DFT (PBEsol) predicts that Hf2MoTiN4 (I4/mmm, no. 139) (in the Hf2ZrTiN4 lattice) has a mean NN distance of 2.201 Å and a ⟨d⟩ from the Mo site to its 6 NNs of 2.247 Å.
DFT (PBEsol) predicts that HfTa3Al2C2 (P3m1, no. 156) (in the HfZr3Al2C2 lattice) has a mean NN distance of 2.438 Å and a ⟨d⟩ from the Ta site to its 3 NNs of 2.236 Å.
DFT (PBEsol) predicts that SnGeSi4 (I-4m2, no. 119) (ε_biax = +4.5% in the (001) plane, all other strains zero) has a mean NN distance of 2.490 Å, a shortest Sn–neighbor distance in the first coordination shell of 2.616 Å and a longest Sn bond length in the first coordination shell of 2.616 Å.
DFT (PBEsol) gives zircon-type LuAsO4 (in the LuVO4 lattice) a mean NN distance of 1.800 Å and a ⟨d⟩ from the As site to its 4 NNs of 1.708 Å.
DFT (PBEsol) predicts that Zr3MoAl2N2 (P3m1, no. 156) (in the Ti3MoAl2N2 lattice) has a mean NN distance of 2.255 Å and a ⟨d⟩ from the Zr site to its 3 NNs of 2.145 Å.
DFT (PBEsol) gives AgGaS2 (I-42d, no. 122) (in the AgGaSe2 lattice) a mean NN distance of 2.450 Å and a ⟨d⟩ from the S site to its 4 NNs of 2.517 Å.
DFT (PBEsol) predicts that MgZnSSe (Pmm2) (+2.4% biaxial strain in the (010) plane, other dimensions held) has a mean NN distance of 2.436 Å, a shortest Se–neighbor distance in the first coordination shell of 2.465 Å and a longest Se bond length in the first coordination shell of 2.585 Å.
DFT (PBEsol) predicts that rutile SnO2 (ε_biax = -1.5% in the (001) plane, all other strains zero) has a mean NN distance of 2.034 Å, a shortest Sn–neighbor distance in the first coordination shell of 2.034 Å and a longest Sn bond length in the first coordination shell of 2.060 Å.
DFT (PBEsol) predicts that antiperovskite Ni3CdC (Pm-3m, no. 221) (in the Ni3CdN lattice) has a mean NN distance of 2.056 Å and a ⟨d⟩ from the C site to its 6 NNs of 1.899 Å.
DFT (PBEsol) predicts that NiSb (P6_3/mmc, no. 194) (in the NiAs lattice) has a mean NN distance of 2.418 Å and a ⟨d⟩ from the Sb site to its 6 NNs of 2.418 Å.
DFT (PBEsol) predicts that bct In (+1.5% [001]/[100] shear strain) has a mean NN distance of 3.263 Å.
DFT (PBEsol) gives NaSbTe2 (R-3m, no. 166) (in the AgSbTe2 lattice) a mean NN distance of 2.997 Å and a ⟨d⟩ from the Na site to its 6 NNs of 3.003 Å.
DFT (PBEsol) predicts that Pt3Zn (Pm-3m) (on the lattice of Pt3Sn) has a mean NN distance of 2.833 Å and a ⟨d⟩ from the Zn site to its 12 NNs of 2.833 Å.
DFT (PBEsol) predicts that CaNi2Si2 (I4/mmm, no. 139) (in the LaNi2Si2 lattice) has a mean NN distance of 2.483 Å and a ⟨d⟩ from the Ca site to its 18 NNs of 3.187 Å.
DFT (PBEsol) predicts that PbFBr (P4/nmm) (on the lattice of PbFCl) has a mean NN distance of 2.689 Å and a ⟨d⟩ from the Br site to its 13 NNs of 3.288 Å.
r2SCAN meta-GGA gives HfTiWC2 (R3m, no. 160) (in the HfVWC2 lattice) a mean NN distance of 2.146 Å and a ⟨d⟩ from the Ti site to its 6 NNs of 2.171 Å.